Simulation summary

We ran PBE on Zn3STe2 (space group Cm) (+3% biaxial strain in the (010) plane) and found that its lattice constant a is 7.470 Å, its lattice constant b is 12.35 Å, its lattice constant c is 7.470 Å, its density is 4.939 g/cm³, its mean distance to the nearest neighbour is 2.516 Å and its shortest distance from Te to its first shell of neighbours is 2.624 Å.
We ran rev-vdW-DF2 on monoclinic ordered GeS<sub>0.125</sub>Se<sub>0.375</sub>Te<sub>0.5</sub> (space group Pm) (under uniaxial strain of +2.4% in the [010] direction) and found that its volume is 25.9 Å³ per atom.
When CdZn3S2Te2 (space group P-4m2) (+1.6% biaxial strain in the (001) plane) is calculated with LDA, the mean electron mass is 0.07 electron masses.
When orthorhombic AlB<sub>3</sub>P<sub>2</sub>Sb<sub>2</sub> (space group Amm2) is calculated with PET-MAD-S 1.6 (machine-learned potential), the energy of formation is 0.11 eV per atom.
When tetragonal Ca<sub>3</sub>Fe<sub>2</sub>O<sub>6</sub> (space group I4/mmm) is calculated with PET-OMat-S (machine-learned potential), the shear modulus (Hill average) is 52.41 GPa, the Young's modulus (Hill average) is 136.9 GPa, the elastic constant C11 is 178.6 GPa, the elastic constant C12 is 128.4 GPa, the elastic constant C13 is 63.17 GPa and the elastic constant C33 is 199.2 GPa.
When cubic Al<sub>3</sub>Co (space group Pm-3m) is calculated with SevenNet-l3i5 (machine-learned potential), the lowest optical phonon at the zone centre (negative if imaginary) is 142.7 cm⁻¹.
We ran PBEsol0 on cubic O<sub>6</sub>PbSrTi<sub>2</sub> (space group Fm-3m) and found that its theoretical smallest direct gap is 4.124 eV.
When tetragonal CrO<sub>6</sub>VW (space group P-42<sub>1</sub>m) is calculated with r2SCAN (remark: doubtful: it includes the strain energy of another functional's geometry), the energy of formation is -2.44 eV per atom.